Relaxed structures from a DFT study of SiH2Cl adsorbed on Co/Si-terminated CoSi(100) precovered with 3.2 Me-amd per nm²

They can include metastable forms and reference structures, such as a clean host or a free molecule. Learned potentials proposed many of the starting structures, and made any amorphous part.

A slab (C20ClCo64H47N10Si65), relaxed in rev-vdW-DF2 with the first 64 atoms held:
207
Lattice="12.4992 0 0 0 12.4992 0 0 0 25" pbc="T T F"
Co 0 2.219 6
Co 6.25 2.219 6
Co 3.125 5.344 6
Co 9.374 5.344 6
Co 0 8.469 6
Co 6.25 8.469 6
Co 3.125 11.594 6
Co 9.374 11.594 6
Si 0.983 0 6.055
Si 7.232 0 6.055
Si 4.107 3.125 6.055
Si 10.357 3.125 6.055
Si 0.983 6.25 6.055
Si 7.232 6.25 6.055
Si 4.107 9.374 6.055
Si 10.357 9.374 6.055
Si 4.687 0.58 6.874
Si 10.937 0.58 6.874
Co 2.468 1.562 6.929
Co 8.718 1.562 6.929
Si 1.562 3.704 6.874
Si 7.812 3.704 6.874
Co 5.593 4.687 6.929
Co 11.842 4.687 6.929
Si 4.687 6.829 6.874
Si 10.937 6.829 6.874
Co 2.468 7.812 6.929
Co 8.718 7.812 6.929
Si 1.562 9.954 6.874
Si 7.812 9.954 6.874
Co 5.593 10.937 6.929
Co 11.842 10.937 6.929
Co 4.687 2.468 8.21
Co 10.937 2.468 8.21
Co 1.562 5.593 8.21
Co 7.812 5.593 8.21
Co 4.687 8.718 8.21
Co 10.937 8.718 8.21
Co 1.562 11.842 8.21
Co 7.812 11.842 8.21
Si 0.58 1.562 8.264
Si 6.829 1.562 8.264
Si 3.704 4.687 8.264
Si 9.954 4.687 8.264
Si 0.58 7.812 8.264
Si 6.829 7.812 8.264
Si 3.704 10.937 8.264
Si 9.954 10.937 8.264
Co 5.344 0 9.139
Co 11.594 0 9.139
Si 3.125 0.983 9.084
Si 9.374 0.983 9.084
Co 2.219 3.125 9.139
Co 8.469 3.125 9.139
Si 0 4.107 9.084
Si 6.25 4.107 9.084
Co 5.344 6.25 9.139
Co 11.594 6.25 9.139
Si 3.125 7.232 9.084
Si 9.374 7.232 9.084
Co 2.219 9.374 9.139
Co 8.469 9.374 9.139
Si 0 10.357 9.084
Si 6.25 10.357 9.084
Co 0.016 2.2 10.418
Co 6.266 2.215 10.428
Co 3.146 5.347 10.421
Co 9.377 5.341 10.417
Si 0.977 6.247 10.449
Co 0.002 8.481 10.4
Co 3.151 11.61 10.434
Co 9.391 11.606 10.423
Si 0.995 0.002 10.497
Si 4.115 3.104 10.494
Si 10.354 3.103 10.471
Si 7.232 6.254 10.498
Co 6.242 8.479 10.451
Si 10.35 9.378 10.489
Si 7.229 12.483 10.504
Si 4.116 9.378 10.552
Si 10.97 0.553 11.326
Co 8.718 1.554 11.342
Si 1.578 3.671 11.294
Si 7.834 3.684 11.318
Co 5.609 4.646 11.335
Co 11.835 4.639 11.262
Si 10.922 6.797 11.28
Si 4.712 6.867 11.279
Co 2.473 7.806 11.275
Co 8.722 7.796 11.346
Si 1.559 9.956 11.268
Co 11.854 10.919 11.345
Si 4.721 0.549 11.354
Co 2.488 1.539 11.37
Si 7.83 9.921 11.352
Co 5.613 10.9 11.403
Co 1.559 5.593 12.534
Co 4.72 2.45 12.618
Co 10.976 2.473 12.586
Co 7.834 5.587 12.591
Co 10.98 8.674 12.559
Co 1.596 11.812 12.596
Co 7.871 11.823 12.61
Si 0.608 1.501 12.813
Si 6.837 1.527 12.825
Si 3.704 4.611 12.753
Si 9.939 4.664 12.814
Si 0.575 7.79 12.777
Si 10.005 10.902 12.802
Si 3.721 11.011 12.832
Si 6.914 7.794 12.916
Co 4.792 8.788 12.88
Co 5.273 6.233 13.34
Co 11.617 6.152 13.337
Si 3.144 7.058 13.293
Si 9.478 0.895 13.438
Si 0.039 4.046 13.371
Co 2.222 9.273 13.37
Co 2.176 3.076 13.492
Si 6.364 4.041 13.512
Co 8.605 9.258 13.515
Co 11.633 12.387 13.546
Co 8.47 2.992 13.559
Si 9.483 7.129 13.624
Si 0.06 10.231 13.588
Co 5.42 12.38 13.558
Si 3.192 0.968 13.681
Si 6.444 10.288 13.746
Si 3.715 8.964 14.928
H 2.078 9.461 14.879
N 6.262 4.251 15.324
H 5.413 6.197 15.276
N 2.25 3.198 15.425
H 1.808 5.245 15.448
H 12.275 7.964 15.396
N 9.052 9.364 15.416
N 12.297 10.052 15.41
H 8.587 11.404 15.426
N 2.801 0.957 15.498
H 5.363 2.007 15.489
N 8.315 3.258 15.482
H 9.947 5.079 15.537
N 9.46 7.095 15.48
N 12.005 12.333 15.485
N 5.738 12.454 15.479
H 12.063 1.913 15.577
N 6.323 10.232 15.602
H 2.494 11.412 15.55
H 10.301 2.755 15.693
H 4.266 4.849 15.655
H 6.615 8.167 15.714
C 5.291 5.208 15.806
H 4.028 10.005 15.926
C 2.548 2.127 16.135
C 7.285 3.822 16.087
C 1.822 4.395 16.139
C 9.358 8.287 16.118
C 0.002 8.785 16.096
C 9.068 10.666 16.079
C 12.226 11.194 16.123
C 5.717 1.231 16.173
C 9.963 5.94 16.213
H 10.095 11.006 16.237
C 6.07 11.403 16.215
C 2.747 12.217 16.249
C 12.057 1.059 16.265
C 9.384 2.699 16.283
H 1.035 8.649 16.449
C 6.416 9.012 16.388
H 6.734 1.496 16.504
H 9.193 1.629 16.499
H 0.79 4.267 16.529
Cl 3.319 7.48 16.531
H 11.007 6.081 16.554
H 3.697 11.959 16.737
H 0.469 1.123 16.873
H 11.197 1.151 16.949
H 5.425 5.473 16.864
H 5.482 8.811 16.936
H 2.476 4.658 16.986
H 11.833 8.694 16.959
H 8.548 10.669 17.049
H 1.964 12.251 17.014
H 5.067 1.223 17.065
H 9.341 5.704 17.091
H 7.227 9.054 17.124
H 9.559 3.229 17.235
C 2.634 2.215 17.642
C 7.161 3.944 17.588
C 9.521 8.28 17.623
C 12.361 11.096 17.626
C 6.2 11.53 17.715
H 3.394 2.965 17.918
H 6.117 3.783 17.892
H 7.458 4.943 17.947
H 10.411 7.72 17.938
H 0.737 10.489 17.904
H 9.582 9.287 18.045
H 11.477 10.594 18.05
H 7 12.245 17.969
H 2.916 1.264 18.103
H 1.685 2.553 18.086
H 7.776 3.203 18.108
H 8.656 7.77 18.081
H 12.442 12.075 18.106
H 6.423 10.575 18.198
H 5.273 11.923 18.161

A slab (C20ClCo64H47N10Si65), relaxed in rev-vdW-DF2 with the first 64 atoms held:
207
Lattice="12.4992 0 0 0 12.4992 0 0 0 25" pbc="T T F"
Co 0 2.219 6
Co 6.25 2.219 6
Co 3.125 5.344 6
Co 9.374 5.344 6
Co 0 8.469 6
Co 6.25 8.469 6
Co 3.125 11.594 6
Co 9.374 11.594 6
Si 0.983 0 6.055
Si 7.232 0 6.055
Si 4.107 3.125 6.055
Si 10.357 3.125 6.055
Si 0.983 6.25 6.055
Si 7.232 6.25 6.055
Si 4.107 9.374 6.055
Si 10.357 9.374 6.055
Si 4.687 0.58 6.874
Si 10.937 0.58 6.874
Co 2.468 1.562 6.929
Co 8.718 1.562 6.929
Si 1.562 3.704 6.874
Si 7.812 3.704 6.874
Co 5.593 4.687 6.929
Co 11.842 4.687 6.929
Si 4.687 6.829 6.874
Si 10.937 6.829 6.874
Co 2.468 7.812 6.929
Co 8.718 7.812 6.929
Si 1.562 9.954 6.874
Si 7.812 9.954 6.874
Co 5.593 10.937 6.929
Co 11.842 10.937 6.929
Co 4.687 2.468 8.21
Co 10.937 2.468 8.21
Co 1.562 5.593 8.21
Co 7.812 5.593 8.21
Co 4.687 8.718 8.21
Co 10.937 8.718 8.21
Co 1.562 11.842 8.21
Co 7.812 11.842 8.21
Si 0.58 1.562 8.264
Si 6.829 1.562 8.264
Si 3.704 4.687 8.264
Si 9.954 4.687 8.264
Si 0.58 7.812 8.264
Si 6.829 7.812 8.264
Si 3.704 10.937 8.264
Si 9.954 10.937 8.264
Co 5.344 0 9.139
Co 11.594 0 9.139
Si 3.125 0.983 9.084
Si 9.374 0.983 9.084
Co 2.219 3.125 9.139
Co 8.469 3.125 9.139
Si 0 4.107 9.084
Si 6.25 4.107 9.084
Co 5.344 6.25 9.139
Co 11.594 6.25 9.139
Si 3.125 7.232 9.084
Si 9.374 7.232 9.084
Co 2.219 9.374 9.139
Co 8.469 9.374 9.139
Si 0 10.357 9.084
Si 6.25 10.357 9.084
Co 0.023 2.227 10.424
Co 6.266 2.234 10.418
Co 3.137 5.335 10.421
Co 9.39 5.348 10.43
Co 0.012 8.461 10.422
Co 6.262 8.475 10.422
Co 3.141 11.6 10.413
Co 9.395 11.606 10.416
Si 7.236 0.002 10.488
Si 4.107 3.121 10.49
Si 10.362 3.113 10.49
Si 0.984 6.233 10.488
Si 7.237 6.253 10.493
Si 4.111 9.371 10.485
Si 10.359 9.369 10.488
Si 0.984 12.488 10.492
Si 10.964 0.548 11.328
Si 4.698 0.571 11.305
Co 8.737 1.542 11.342
Si 1.609 3.68 11.326
Si 7.839 3.696 11.316
Co 5.593 4.681 11.318
Co 11.848 4.679 11.329
Si 4.707 6.807 11.315
Si 10.956 6.798 11.339
Co 2.479 7.753 11.304
Co 8.732 7.775 11.333
Si 1.56 9.901 11.299
Si 7.806 9.943 11.283
Co 5.603 10.924 11.34
Co 11.855 10.904 11.341
Co 2.477 1.531 11.355
Co 10.968 2.447 12.6
Co 4.715 2.482 12.593
Co 1.607 5.599 12.622
Co 7.861 5.624 12.606
Co 4.728 8.708 12.579
Co 10.969 8.693 12.577
Co 1.601 11.775 12.569
Co 7.856 11.837 12.574
Si 0.606 1.493 12.799
Si 6.857 1.547 12.768
Si 9.947 4.645 12.804
Si 3.737 10.918 12.795
Si 9.991 10.933 12.819
Si 3.72 4.632 12.877
Si 0.559 7.757 12.859
Si 6.831 7.794 12.857
Co 8.446 9.353 13.329
Si 0.095 3.989 13.389
Si 6.338 4.051 13.424
Si 3.236 7.165 13.446
Co 2.248 9.265 13.373
Co 5.401 12.46 13.431
Co 8.477 3.016 13.507
Co 11.663 12.377 13.491
Si 3.191 0.85 13.584
Si 9.447 0.879 13.6
Co 2.22 2.987 13.555
Co 11.56 6.044 13.618
Co 5.362 6.106 13.56
Si 9.485 7.242 13.576
Si 0.08 10.242 13.621
Si 6.309 10.335 13.613
H 8.108 9.04 15.219
H 3.396 11.069 15.285
N 5.658 0.117 15.358
N 2.792 0.567 15.374
N 9.047 0.683 15.398
H 11.383 1.959 15.428
N 8.647 2.944 15.433
N 9.43 7.408 15.399
N 5.894 10.334 15.416
H 9.593 11.182 15.365
N 11.92 12.438 15.415
H 4.865 2.048 15.485
N 2.372 2.826 15.506
H 5.782 8.263 15.489
N 12.338 10.167 15.463
H 8.335 5.006 15.565
N 11.175 5.93 15.553
H 0.09 8.096 15.554
H 6.593 1.966 15.7
H 12.355 4.225 15.801
H 2.092 4.88 15.766
Si 5.094 5.76 15.766
C 5.659 1.446 15.944
C 8.751 8.549 15.991
C 2.863 11.744 15.967
C 11.824 1.221 16.11
C 2.568 1.666 16.121
C 8.778 1.805 16.095
C 5.512 9.122 16.115
H 1.864 11.321 16.111
C 12.186 11.349 16.118
C 5.812 11.525 16.075
C 9.117 11.891 16.052
C 8.313 4.123 16.211
H 5.042 4.324 16.224
C 10.278 6.692 16.157
C 0.198 8.968 16.213
H 4.416 9.07 16.271
H 8.116 11.499 16.277
H 0.32 1.594 16.385
C 2.287 3.991 16.375
C 11.867 4.983 16.418
H 3.861 6.374 16.393
H 9.474 9.298 16.353
H 7.296 4.043 16.63
H 1.246 8.991 16.57
H 8.066 8.251 16.799
H 3.226 4.152 16.924
H 3.396 11.738 16.925
H 11.206 1.173 17.02
H 5.519 1.457 17.035
H 0.149 5.483 17.016
H 9.711 11.916 16.978
H 1.486 3.888 17.123
H 9.005 4.281 17.055
H 11.181 4.454 17.103
H 12.038 8.823 17.083
H 6.01 9.005 17.086
Cl 6.414 6.356 17.448
C 2.598 1.605 17.63
C 8.619 1.772 17.595
C 12.325 11.354 17.623
C 5.896 11.485 17.585
C 10.15 6.814 17.655
H 7.723 2.331 17.899
H 10.172 7.874 17.947
H 0.685 10.749 17.944
H 6.777 10.907 17.905
H 2.662 0.584 18.013
H 8.539 0.752 17.983
H 3.463 2.175 18.007
H 9.175 6.42 17.985
H 5.021 10.973 18.013
H 12.454 12.365 18.02
H 5.963 12.481 18.031
H 1.704 2.075 18.065
H 9.478 2.26 18.086
H 11.431 10.912 18.096
H 10.95 6.302 18.195

A slab (C20ClCo64H47N10Si65), relaxed in rev-vdW-DF2 with the first 64 atoms held:
207
Lattice="12.4992 0 0 0 12.4992 0 0 0 25" pbc="T T F"
Co 0 2.219 6
Co 6.25 2.219 6
Co 3.125 5.344 6
Co 9.374 5.344 6
Co 0 8.469 6
Co 6.25 8.469 6
Co 3.125 11.594 6
Co 9.374 11.594 6
Si 0.983 0 6.055
Si 7.232 0 6.055
Si 4.107 3.125 6.055
Si 10.357 3.125 6.055
Si 0.983 6.25 6.055
Si 7.232 6.25 6.055
Si 4.107 9.374 6.055
Si 10.357 9.374 6.055
Si 4.687 0.58 6.874
Si 10.937 0.58 6.874
Co 2.468 1.562 6.929
Co 8.718 1.562 6.929
Si 1.562 3.704 6.874
Si 7.812 3.704 6.874
Co 5.593 4.687 6.929
Co 11.842 4.687 6.929
Si 4.687 6.829 6.874
Si 10.937 6.829 6.874
Co 2.468 7.812 6.929
Co 8.718 7.812 6.929
Si 1.562 9.954 6.874
Si 7.812 9.954 6.874
Co 5.593 10.937 6.929
Co 11.842 10.937 6.929
Co 4.687 2.468 8.21
Co 10.937 2.468 8.21
Co 1.562 5.593 8.21
Co 7.812 5.593 8.21
Co 4.687 8.718 8.21
Co 10.937 8.718 8.21
Co 1.562 11.842 8.21
Co 7.812 11.842 8.21
Si 0.58 1.562 8.264
Si 6.829 1.562 8.264
Si 3.704 4.687 8.264
Si 9.954 4.687 8.264
Si 0.58 7.812 8.264
Si 6.829 7.812 8.264
Si 3.704 10.937 8.264
Si 9.954 10.937 8.264
Co 5.344 0 9.139
Co 11.594 0 9.139
Si 3.125 0.983 9.084
Si 9.374 0.983 9.084
Co 2.219 3.125 9.139
Co 8.469 3.125 9.139
Si 0 4.107 9.084
Si 6.25 4.107 9.084
Co 5.344 6.25 9.139
Co 11.594 6.25 9.139
Si 3.125 7.232 9.084
Si 9.374 7.232 9.084
Co 2.219 9.374 9.139
Co 8.469 9.374 9.139
Si 0 10.357 9.084
Si 6.25 10.357 9.084
Co 0.015 2.2 10.418
Co 6.263 2.213 10.427
Co 3.145 5.346 10.42
Co 9.375 5.341 10.419
Si 0.976 6.246 10.449
Co 0.003 8.48 10.399
Co 3.151 11.61 10.434
Co 9.391 11.607 10.423
Si 0.995 0.001 10.498
Si 4.114 3.102 10.495
Si 10.351 3.104 10.472
Si 7.231 6.253 10.502
Co 6.242 8.48 10.45
Si 10.35 9.378 10.488
Si 7.229 12.485 10.505
Si 4.116 9.378 10.553
Si 10.971 0.553 11.327
Co 8.716 1.557 11.342
Si 1.578 3.67 11.295
Si 7.823 3.686 11.325
Co 5.612 4.641 11.324
Co 11.835 4.639 11.263
Si 10.921 6.796 11.28
Si 4.708 6.867 11.266
Co 2.475 7.803 11.276
Co 8.722 7.796 11.345
Si 1.561 9.954 11.268
Co 11.855 10.919 11.345
Si 4.721 0.549 11.356
Co 2.489 1.537 11.371
Si 7.831 9.922 11.351
Co 5.614 10.9 11.404
Co 1.562 5.591 12.534
Co 4.719 2.454 12.622
Co 10.975 2.473 12.586
Co 7.832 5.591 12.599
Co 10.982 8.673 12.557
Co 1.597 11.81 12.596
Co 7.87 11.826 12.61
Si 0.606 1.499 12.815
Si 6.834 1.537 12.829
Si 3.711 4.609 12.755
Si 9.937 4.667 12.812
Si 0.577 7.788 12.773
Si 10.006 10.904 12.8
Si 3.723 11.008 12.833
Si 6.923 7.801 12.918
Co 4.797 8.782 12.881
Co 5.292 6.237 13.309
Co 11.618 6.152 13.337
Si 3.158 7.048 13.292
Si 9.473 0.898 13.435
Si 0.04 4.046 13.372
Co 2.228 9.268 13.369
Co 2.176 3.072 13.493
Co 8.608 9.262 13.516
Co 8.46 3.003 13.555
Si 6.345 4.069 13.554
Si 9.488 7.133 13.629
Si 0.062 10.226 13.585
Co 5.421 12.38 13.558
Co 11.633 12.384 13.551
Si 3.193 0.965 13.682
Si 6.444 10.289 13.745
Si 3.717 8.946 14.93
H 2.082 9.455 14.877
H 4.393 5.136 15.325
N 2.244 3.185 15.425
N 6.261 4.22 15.384
H 1.844 5.24 15.447
H 12.315 7.946 15.376
N 9.05 9.375 15.417
N 12.297 10.035 15.405
H 8.578 11.413 15.423
N 2.794 0.945 15.496
H 5.356 1.999 15.493
N 8.35 3.27 15.472
H 9.983 5.099 15.543
N 9.469 7.106 15.485
H 2.54 11.394 15.528
N 12.005 12.316 15.491
N 5.736 12.448 15.481
H 12.108 1.895 15.599
H 10.334 2.729 15.596
N 6.319 10.225 15.6
H 6.588 8.155 15.709
H 4.032 9.987 15.927
C 2.528 2.111 16.136
C 7.329 3.819 16.105
C 1.823 4.387 16.134
C 5.171 4.897 16.062
C 9.358 8.298 16.121
C 0.011 8.766 16.086
C 9.06 10.677 16.078
C 12.222 11.173 16.124
C 5.716 1.225 16.177
C 9.449 2.717 16.235
C 9.97 5.955 16.224
H 10.086 11.022 16.238
C 6.067 11.395 16.216
C 2.748 12.2 16.239
C 12.065 1.036 16.279
C 6.408 9.004 16.385
H 6.735 1.496 16.501
H 9.241 1.661 16.499
H 0.778 4.279 16.494
H 5.491 5.844 16.522
Cl 3.316 7.465 16.526
H 1.039 8.647 16.459
H 11.003 6.109 16.59
H 4.712 4.266 16.844
H 3.686 11.965 16.759
H 0.461 1.073 16.911
H 11.191 1.141 16.944
H 11.825 8.656 16.932
H 5.48 8.814 16.944
H 2.459 4.631 16.999
H 8.538 10.679 17.046
H 1.938 12.207 16.977
H 5.07 1.213 17.072
H 9.329 5.706 17.085
H 7.229 9.037 17.111
H 9.692 3.27 17.158
C 2.58 2.186 17.645
C 7.255 4.001 17.601
C 9.511 8.292 17.627
C 12.349 11.063 17.626
C 6.195 11.519 17.716
H 7.121 5.065 17.854
H 10.41 7.751 17.949
H 0.738 10.476 17.905
H 3.358 2.904 17.951
H 6.38 3.469 18.004
H 11.476 10.531 18.037
H 6.978 12.25 17.974
H 2.814 1.222 18.106
H 1.632 2.557 18.065
H 8.14 3.628 18.122
H 8.655 7.759 18.077
H 9.544 9.298 18.052
H 12.4 12.037 18.119
H 6.44 10.567 18.194
H 5.259 11.888 18.164

A slab (C20ClCo64H47N10Si65), relaxed in rev-vdW-DF2 with the first 64 atoms held:
207
Lattice="12.4992 0 0 0 12.4992 0 0 0 25" pbc="T T F"
Co 0 2.219 6
Co 6.25 2.219 6
Co 3.125 5.344 6
Co 9.374 5.344 6
Co 0 8.469 6
Co 6.25 8.469 6
Co 3.125 11.594 6
Co 9.374 11.594 6
Si 0.983 0 6.055
Si 7.232 0 6.055
Si 4.107 3.125 6.055
Si 10.357 3.125 6.055
Si 0.983 6.25 6.055
Si 7.232 6.25 6.055
Si 4.107 9.374 6.055
Si 10.357 9.374 6.055
Si 4.687 0.58 6.874
Si 10.937 0.58 6.874
Co 2.468 1.562 6.929
Co 8.718 1.562 6.929
Si 1.562 3.704 6.874
Si 7.812 3.704 6.874
Co 5.593 4.687 6.929
Co 11.842 4.687 6.929
Si 4.687 6.829 6.874
Si 10.937 6.829 6.874
Co 2.468 7.812 6.929
Co 8.718 7.812 6.929
Si 1.562 9.954 6.874
Si 7.812 9.954 6.874
Co 5.593 10.937 6.929
Co 11.842 10.937 6.929
Co 4.687 2.468 8.21
Co 10.937 2.468 8.21
Co 1.562 5.593 8.21
Co 7.812 5.593 8.21
Co 4.687 8.718 8.21
Co 10.937 8.718 8.21
Co 1.562 11.842 8.21
Co 7.812 11.842 8.21
Si 0.58 1.562 8.264
Si 6.829 1.562 8.264
Si 3.704 4.687 8.264
Si 9.954 4.687 8.264
Si 0.58 7.812 8.264
Si 6.829 7.812 8.264
Si 3.704 10.937 8.264
Si 9.954 10.937 8.264
Co 5.344 0 9.139
Co 11.594 0 9.139
Si 3.125 0.983 9.084
Si 9.374 0.983 9.084
Co 2.219 3.125 9.139
Co 8.469 3.125 9.139
Si 0 4.107 9.084
Si 6.25 4.107 9.084
Co 5.344 6.25 9.139
Co 11.594 6.25 9.139
Si 3.125 7.232 9.084
Si 9.374 7.232 9.084
Co 2.219 9.374 9.139
Co 8.469 9.374 9.139
Si 0 10.357 9.084
Si 6.25 10.357 9.084
Co 0.021 2.232 10.426
Co 6.265 2.233 10.418
Co 3.137 5.333 10.421
Co 9.393 5.348 10.427
Co 0.014 8.463 10.422
Co 6.263 8.473 10.421
Co 3.141 11.601 10.412
Co 9.394 11.606 10.417
Si 7.236 -0.001 10.489
Si 4.106 3.121 10.492
Si 10.363 3.115 10.494
Si 0.985 6.23 10.488
Si 7.237 6.25 10.486
Si 4.112 9.371 10.481
Si 10.359 9.374 10.484
Si 0.982 12.493 10.49
Si 4.701 0.571 11.304
Si 10.96 0.55 11.33
Co 8.736 1.54 11.344
Si 1.603 3.676 11.34
Si 7.841 3.69 11.316
Co 5.592 4.679 11.32
Co 11.85 4.68 11.345
Si 4.706 6.802 11.315
Si 10.964 6.804 11.325
Co 2.481 7.753 11.3
Co 8.731 7.774 11.335
Si 1.56 9.905 11.296
Si 7.808 9.941 11.29
Co 5.603 10.923 11.338
Co 11.851 10.909 11.341
Co 2.478 1.532 11.358
Co 10.967 2.45 12.604
Co 4.718 2.479 12.596
Co 1.611 5.595 12.621
Co 7.855 5.609 12.59
Co 4.721 8.704 12.572
Co 10.967 8.704 12.57
Co 1.599 11.779 12.562
Co 7.85 11.834 12.578
Si 0.604 1.505 12.802
Si 6.858 1.543 12.772
Si 9.954 4.648 12.816
Si 0.569 7.779 12.841
Si 6.818 7.787 12.834
Si 3.737 10.918 12.782
Si 9.982 10.925 12.828
Si 3.722 4.628 12.883
Co 8.432 9.337 13.343
Si 0.087 4.008 13.436
Si 6.34 4.046 13.429
Si 3.231 7.162 13.444
Co 2.252 9.27 13.369
Co 5.404 12.454 13.43
Co 8.48 3.011 13.51
Si 9.486 7.195 13.522
Co 11.659 12.387 13.489
Si 3.197 0.839 13.576
Si 9.44 0.87 13.608
Co 2.227 2.98 13.572
Co 5.367 6.102 13.567
Co 11.578 6.098 13.582
Si 0.086 10.26 13.624
Si 6.292 10.317 13.619
H 8.7 9.377 15.19
H 3.35 11.019 15.242
N 9.342 7.356 15.326
N 5.673 0.11 15.358
N 2.784 0.523 15.355
N 9.049 0.681 15.414
H 11.37 1.995 15.41
N 8.677 2.947 15.432
N 5.854 10.319 15.421
H 9.655 11.193 15.417
N 11.924 12.476 15.413
H 4.88 2.036 15.513
N 2.416 2.782 15.522
H 8.392 5.013 15.535
N 11.336 6.265 15.508
H 5.375 8.298 15.451
N 12.377 10.211 15.471
H 0.33 8.183 15.557
H 6.609 1.962 15.732
H 7.438 8.165 15.727
H 2.451 4.838 15.811
H 0.808 5.749 15.802
Si 5.137 5.747 15.782
C 8.492 8.435 15.786
C 5.677 1.432 15.964
C 2.875 11.706 15.954
C 11.826 1.268 16.093
C 2.563 1.608 16.117
C 8.815 1.816 16.105
C 10.307 6.833 16.107
C 5.301 9.167 16.117
C 12.194 11.393 16.12
C 5.831 11.52 16.073
C 9.128 11.892 16.076
C 8.48 4.157 16.21
H 5.111 4.312 16.244
C 0.329 9.049 16.227
H 1.883 11.3 16.171
H 0.323 1.652 16.347
C 12.36 5.668 16.338
H 4.224 9.3 16.334
H 8.13 11.474 16.266
C 2.4 3.929 16.413
H 3.902 6.347 16.419
H 12.151 4.594 16.501
H 1.357 9.172 16.62
H 7.558 4.112 16.812
H 8.718 8.743 16.819
H 9.324 4.34 16.9
H 3.471 11.705 16.874
H 11.224 1.227 17.013
H 1.488 3.961 17.03
H 9.684 11.936 17.024
H 5.533 1.417 17.055
H 3.266 3.934 17.091
H 12.161 8.829 17.074
H 5.818 8.931 17.057
H 12.482 6.162 17.317
Cl 6.454 6.378 17.451
C 2.537 1.493 17.623
C 8.707 1.819 17.61
C 10.135 6.88 17.606
C 12.285 11.385 17.629
C 5.993 11.503 17.579
H 7.774 2.312 17.923
H 9.068 6.926 17.856
H 6.651 10.677 17.879
H 2.308 0.475 17.953
H 8.729 0.814 18.039
H 3.515 1.778 18.045
H 0.705 10.889 17.973
H 6.424 12.437 17.953
H 1.792 2.17 18.061
H 9.53 2.404 18.053
H 10.55 5.981 18.077
H 10.64 7.749 18.059
H 11.443 10.813 18.053
H 5.032 11.345 18.096
H 12.264 12.391 18.053
